## RuIr3 [I4/mmm], substitutional Fe impurity at the Ir site (Fe(Ir)) (site 2 of 2), 1 out of 24
PBEsol results
remark: doubtful
energy of substitution: 0.05 eV